Calculations on an N atom (bonded to 2 C and Si, and to Ru of the surface; one of 2 alike) of intact adsorbed SiH2(NMe2)2 on Ru(0001), with a quarter layer of O in hcp hollows (2×2) (coverage 0.99 per nm²) with r2SCAN+rVV10 (remark: at best metastable, as a reacted form is lower; a bond of the surface opens) yield a N-C bond distance of 1.47 Å, a N-Si bond distance of 1.94 Å, a d(N–Ru_surf) of 2.24 Å and a height h above the top non-H atom of the adsorbate-free slab of 1.1 Å.

Calculations on an N atom (bonded to 2 C and Zr, and to Si of the surface; one of 2 alike) of intact adsorbed Zr(NMe2)4 on dried amorphous SiO2, with strained, exposed Si and 1.4 free OH per nm² (coverage 0.69 per nm²) with r2SCAN+rVV10 (remark: one small patch, and a learned potential made the glass; the surface is metastable, as it has a lower form) yield a N-C bond distance of 1.48 Å, a N-Zr bond distance of 2.41 Å, a d(N–Si_surf) of 1.87 Å and a height h above the top non-H atom of the adsorbate-free slab of 0.7 Å.

With HSE06 at r2SCAN's lattice, we obtain for nitrogen at an interstitial site next to nitrogen replacing carbon in 4H-SiC (4H host, defect with charge +1 and Cs point-group symmetry) a d(N–C) at the defect of 1.380 Å and a ⟨d(N–Si)⟩ over 2 Si neighbours of the defect N closest to Si of 1.846 Å.

Calculations on an N atom (in C4H13N2Si; bonded to 2 C and Si, and to Zn of the surface) of the adsorbed product of the step SiH(NMe2)3 → SiH(NMe2)2* + NMe2* on ZnO(10-10) (wurtzite, clean surface) (adsorbed at an areal density of 0.75/nm²) with r2SCAN+rVV10 (remark: the product may have lower forms) yield a N-C bond distance of 1.48 Å, a N-Si bond distance of 1.81 Å, a d(N–Zn_surf) of 2.07 Å and a height h above the top non-H atom of the adsorbate-free slab of 2.0 Å.